Calculations on the aqueous cleavage of the Si-O bond of Si(OH)3-OH by two HF (3 further explicit waters, etchant at 1 mol/L, its parts already together, associative path) with ωB97M-V/SMD//B3LYP-D4 (remark: this method missed its lab check) yield a Gibbs energy ΔG of the post-reactive complex relative to the reactants at infinite separation (25 °C) of -2.3 kJ/mol.

With PBE0-D3(BJ), we obtain for gaseous Bi(tBu)3 a d(Bi-C), centre to ligand of 2.320 Å, an intrinsic atomic orbital charge on the central Bi of 0.56 e and a Q_Bader of the central Bi of 0.83 e.

With HSE, we obtain for interstitial Cl in BN (space group F-43m) (remark: a lower state may be missing; not converged with the cell's size; the host's gap may be too narrow; this method missed its lab check) an E(0/-) - E_VBM of 4.39 eV and an E_CBM - E(0/-) of 1.40 eV.

With TASK on r²SCAN geometries, we obtain for R3m-phase InGaZnO4 doped on the In site at Ce/(Ce + In) = 25 at.% (3.1×10²¹ Ce atoms/cm³) (Ga/Zn layer-ordered crystal, periodic neutral dopants, pristine r2SCAN cell, no SOC) (remark: not checked against measurements; dopant states pin the Fermi level, so the carrier count is an estimate) a mean energy of the lowest majority-spin Ce f level in the conduction band (above the valence band edge) of 3.53 eV, a bottom of the lowest majority-spin Ce f level in the conduction band (above the valence band edge) of 3.49 eV, a top of the lowest majority-spin Ce f level in the conduction band (above the valence band edge) of 3.58 eV, a filling of the lowest majority-spin Ce f level in the conduction band of 81 % and a share on Ce of the lowest majority-spin Ce f level in the conduction band of 97 %.

With RPBE + Boltzmann transport with electron-phonon scattering, we obtain for L21 GaHfNi2 (remark: the same calculation in r2SCAN missed its lab check on Hall coefficients for a constant mean free path) a low-field ordinary Hall constant at 295 K (positive if hole-like) of -0.478 ×10⁻¹⁰ m³/C and a Hall mobility limited by electron-phonon scattering at T = 295 K of 0.79 cm²/(V s).

Calculations on Hf0.5Zr0.5O2:Ce (Pca2₁, Ce on 12.5% of cation sites) ((001)-oriented film at +2% biaxial strain, single Hf14Zr14Ce4O64 special quasirandom structure) with GGA-PBEsol (remark: not checked against measurements) yield an a-axis lattice parameter of 5.383 Å, a cell parameter b of 5.189 Å and a c-axis length of 5.051 Å.

Calculations on perovskite SrTiO3 with 1 Y and 1 Ta both substituting for Ti per 4 formula units (0 K clamped monodomain response, lowest-energy atomic arrangement found, zero-stress geometry in P1, axes a_pc ≤ b_pc ≤ c_pc) with DFT-LDA (remark: the same calculation in r2SCAN+rVV10 missed its lab check; the cell is polar, so this may be a frozen ferroelectric's response; omits the quantum motion that keeps real SrTiO3 non-polar) yield an a-axis relative permittivity between −1 and +1 MV/cm of 92.9, a P_ind at 1 MV/cm along the less polarizable of +a and −a of 5.85 μC cm⁻², a dielectric energy density under 1 MV/cm applied in the less polarizable sense along a of 2.72 J/cm³, a field-induced polarization along a at 1 MV/cm (softer sense) of 10.43 μC cm⁻² and a W_st (1 MV/cm, E ∥ a, softer sense) of 5.47 J/cm³.

Calculations on solid Al2(C2H6NO)2(Et)4 (C2H6NO has SMILES NCC[O-]) (molecular crystal, space group P21/c, 2 formula units per primitive cell) with r²SCAN+rVV10//rev-vdW-DF2 (remark: the same calculation in rev-vdW-DF2 missed its lab check on differences between like compounds; melting and decomposition are ignored) yield a log10(p_vap/Pa) at 25 °C of -9.0, a log10(p_vap/Pa) at 150 °C of -0.9, a log10(p_vap/Pa) at 200 °C of 1.2, a log10(p_vap/Pa) at 250 °C of 2.8 and a temperature giving 1 Torr saturation vapor pressure over the solid of 501 K.

Calculations on MoCl5 adsorbed on a full inhibitor layer of butyl(dimethylamino)dimethylsilane (bound by SiMe2(nBu)(NMe2) + H* → SiC6H15* + C2H7N; 2.1 per nm²) on a-SiO2 (4.1 OH/nm²) (supercell area of 1.45 nm²) with transition-state theory on rev-vdW-DF2//r²SCAN+rVV10 (remark: not checked against measurements; one patch of a glass that a learned potential made; the slab has a lower form; with estimated vibrations) yield an activation energy for molecular desorption from the Arrhenius equation at 400 °C of 0.46 eV, a decadic logarithm of the molecular desorption rate constant in s⁻¹ at 250 °C of 12.1 and a decadic logarithm of the molecular desorption rate constant in s⁻¹ at 400 °C of 13.1.

Calculations on adsorbed GeBr4 on hydroxylated alpha-Al2O3(0001), 15.3 bridging OH/nm² (not dissociated, surface concentration 0.73E14 cm-2) with rev-vdW-DF2//r²SCAN+rVV10 (remark: not checked against measurements) yield an adsorption energy (negative if bound) of -0.48 eV.

Calculations on a hydrogen interstitial defect (H_i) in ordered In0.75Al0.25As (space group P-43m, No. 215) (alloy with ordered site occupancies) with DD-RSH-CAM (remark: a lower state may be missing; this method missed its lab check) yield a highest stable charge state of 1 e and a lowest charge state that is stable of -1 e.

Calculations on F on O's site next to Ga on Sn's site in rutile SnO2 (space group P42/mnm) (charge 0) with r²SCAN (remark: such values missed their lab check, which had only other elements) yield a Sn 3d initial-state CLS (binding-energy scale, perfect-crystal reference) of one atom at a distance of 2.6 Å from the defect centre of 0.32 eV, a Sn 3d initial-state CLS (binding-energy scale, perfect-crystal reference) of one atom at a distance of 3.0 Å from the defect centre of 0.30 eV and a Sn 3d initial-state CLS (binding-energy scale, perfect-crystal reference) of one atom at a distance of 4.0 Å from the defect centre of -0.15 eV.

Calculations on the reaction N-H* + Ru(tmm)(CO)3 → N-Ru(CO)3(tmm·H)* (Ru(tmm)(CO)3 = tricarbonyl(trimethylenemethane)ruthenium) at a full inhibitor layer of butylamine (bound by BuNH2 → C4H11N*; 1.7 per nm²), less one molecule per cell, on a-Si3N4 with 4.3 NH2/nm² and 4.3 NH/nm² (supercell area of 1.16 nm²) with HSE06-D3(BJ)//r²SCAN+rVV10 (remark: not checked against measurements; its edge-sharing tetrahedra may be unusually reactive; one patch of a glass that a learned potential made; the slab has a lower form) yield a reaction energy with the products still adsorbed, referenced to the separated reactants of -0.06 eV.

Calculations on tetragonal (P42/nmc) Hf0.5Zr0.5O2 doped with 18.8 at.% Ce (cation basis) (stress-free, Hf13Zr13Ce6O64 SQS supercell, one configuration) with r²SCAN (remark: the same calculation in r2SCAN+rVV10 missed its lab check; the tetragonal cell is distorted, and is tetragonal only on average) yield an energy difference from the polar Pca2_1 phase, E − E(Pca2_1) of 8.5 meV per formula unit.

Calculations on Mo3BaSe3 (space group P63/m, No. 176) (at the r2SCAN equilibrium geometry) with PBEsol + Boltzmann transport with a constant relaxation time (remark: the same calculation in r2SCAN missed its lab check on Hall coefficients for a constant mean free path; the mean Hall coefficient's sign depends on the scattering that is assumed; may not be converged; so anisotropic that a polycrystal's value can lie far from the mean) yield an ordinary Hall effect (OHE) coefficient in a weak a-axis magnetic field at 295 K (negative for electrons) of -3.54 ×10⁻¹⁰ m³/C, a low-field ordinary R_H (295 K, H ∥ c) of 16.8 ×10⁻¹⁰ m³/C and an ordinary Hall coefficient R_0 in the weak-field limit at 295 K, averaged over directions (negative for electron-like carriers) of 3.25 ×10⁻¹⁰ m³/C.

Calculations on the second transition state in the aqueous cleavage of the Ti-N bond of Ti(NH2)3-NHTi(NH2)3 (a cluster model of a nitrogen-rich nitride of Ti) by HF2⁻ (3 further explicit waters, etchant at 1 mol/L, a path on which the metal first binds the new group; at this point: Ti-N breaks) with ωB97M-V/SMD//B3LYP-D4 yield a Wiberg bond index (WBI) for the Ti-N bond to the departing group of 0.04, an IAO charge on the central Ti atom of 1.32 e and a q_IAO(leaving N) of -0.94 e.

Calculations on one H2O molecule in amorphous SiOₓ with x = 1.75 (modelled as Si40O70) (at one cell's bottleneck, in a ring of 11 Si and 9 O atoms, centred 2.03 Å from the nearest atom of the undisturbed glass, closest contact H to O 1.68 Å) with transition-state theory on r²SCAN+rVV10 (remark: not checked against measurements; the glass is a bond-switching model; may hold only below about 10^3 Pa; uncertain by an order of magnitude or more; a real film may be far more permeable) yield a base-10 logarithm of the gas permeability of that cell in mol/(m·s·Pa) at 25 °C in the dilute limit of -21.4.

With r²SCAN, we obtain for the (100) face of gallium sesquioxide (space group C2/m, No. 12) (β-gallia-type structure, axes b < c < a, β = 104°, 17.9 Å slab, relaxed in the 1×1 cell, cut between atomic planes 1.83 Å apart, with O outermost on both sides, for the outermost O atom) an atomic displacement along the outward surface normal from the bulk-truncated position of -0.01 Å, a lateral displacement relative to the bulk-terminated position of 0.08 Å, a partial charge from Bader analysis of -1.28 e and a closest O-Ga contact of 1.87 Å.

With RPBE on rescaled r²SCAN geometries, we obtain for a neutral aluminum-site vacancy (V_Al) in trinickel aluminide (space group Pm-3m, No. 221) (Al chemical potential set to that of the pure element) (remark: not checked against measurements; run without spin, though r2SCAN would give the crystal moments) a defect formation energy of 3.52 eV.

With transition-state theory on r²SCAN+rVV10, we obtain for the reaction [C2H2N3]* + Ru(tmm)(CO)3 → [C2H2N3]Ru(tmm)(CO)2* + CO (Ru(tmm)(CO)3 = tricarbonyl(trimethylenemethane)ruthenium) at a full inhibitor layer of 1,2,4-triazole (bound by triazole → C2H2N3* + ½ H2; 5.6 per nm²), less one molecule per cell, on clean TiN(100) surface (1.78 nm² supercell, gas pressure 10 Pa) (remark: not checked against measurements; its electronic state is in doubt; with estimated vibrations) an activation energy for reaction out of the adsorbed state from the Arrhenius equation at 250 °C of 1.66 eV, a log10(A / s⁻¹) for the reaction from the adsorbed state at 250 °C of 11.3, a log10 of the surface reaction rate constant relative to the adsorbed state, k in s⁻¹, T = 250 °C of -4.7, a log10 of the rate constant of the reverse reaction in s⁻¹ at 250 °C of 8.0 and a log10 of the fraction of impinging molecules that react at 250 °C of -13.9.

Calculations on the gas-phase dissociative electron attachment e⁻ + HfCpBr3 → HfCpBr2⁻ + Br with ωB97M-V//ωB97X-D3(BJ) (remark: not checked against measurements; a ground state's spin is unsure) yield a 0 K thermochemical limit for the reaction of 3.44 eV.

Calculations on F on N's site in Si2CN4 (space group Aea2) (on the 8b site with 1 C neighbours at a mean 1.21 Å, with the pure elements as reservoirs) with rev-vdW-DF2 with HSE06 band edges (remark: not converged with the cell's size; not checked against measurements) yield a defect formation energy at mid-gap of -1.71 eV and an energetically most favorable charge state, Fermi level halfway between VBM and CBM of 0.00 e.

With GGA-PBEsol, we obtain for interstitial Hf in diamond-cubic Ge (space group Fd-3m) (in the lowest form on its migration path) (remark: the same calculation in r2SCAN missed its lab check) a defect relaxation volume in charge state +2 at E_F = E_VBM of 26.0 Å³ and a relaxation volume in charge state +2 with the Fermi level at the conduction band minimum of 40.1 Å³.

Calculations on interstitial N in 4H-SiC (space group P63mc) (4H polytype, charge +2, spin 1/2, about Cs symmetry, nucleus: C with 1 N at 1.27 Å and 2 Si at 1.90 Å, 1.27 Å from the atom with the most spin) with r²SCAN on HSE06 geometries (remark: in a test radical the isotropic part was over 25% off the all-electron value) yield an isotropic HFCC for ¹³C of -15.3 MHz and a dipolar part of the ¹³C hyperfine interaction, (A∥ − A_iso)/2 of 20.8 MHz.